Calculated properties

2H-AlGa₃N₄ with a thickness of 2.6 µm and a doping density of 1 × 10¹⁶ cm⁻³; VASP (mBJ); BV: 1070 V; critical breakdown field: 4.34 MV/cm; base-10 logarithm of the tunnel current density at breakdown: -7.92 A/cm²; E-field for an electron avalanche coefficient of 10⁴ cm⁻¹: 5.10 MV/cm
2H-BP with a thickness of 10 µm and a doping density of 1 × 10¹⁶ cm⁻³; VASP (mBJ); BV: 323 V; critical breakdown field: 1.14 MV/cm; E-field for an electron avalanche coefficient of 10⁴ cm⁻¹: 1.18 MV/cm
cubic (3C) C drift region of thickness 20 µm and dopant density 5 × 10^15 cm^-3; PBE bands corrected to HSE06 with PBE electron-phonon scattering, in energy-diffusion and device equations; BV: 2330 V
10 µm of 3C-BN, doped to 5e16 cm⁻³; VASP (PBE); BV: 1040 V; critical breakdown field: 5.24 MV/cm; threshold energy for hole-initiated impact ionization: 6.45 eV
0.7 µm layer of doped (1 × 10¹⁵/cm³) Al₃InP₄; diode avalanche simulation with ionisation coefficients from HSE06-matched PBE bands and PBE phonons; BV: 49.3 V
20-µm-thick wurtzite GaP drift layer doped at 4×10¹⁵ cm⁻³; VASP (PBE); BV: 204 V; critical breakdown field: 0.511 MV/cm; E-field for an electron avalanche coefficient of 10⁴ cm⁻¹: 0.543 MV/cm; v_drift of electrons at breakdown: 0.625 10⁷ cm/s
10 µm of 4H-SiC, doped to 2e15 cm⁻³; VASP (PBE); BV: 1530 V; v_drift of electrons at breakdown: 0.888 10⁷ cm/s; threshold energy for hole-initiated impact ionization: 3.27 eV
10 um, 1E16/cm3 doped 3C-BN drift region; PBE bands corrected to HSE06 with PBE electron-phonon scattering, in energy-diffusion and device equations; BV: 3120 V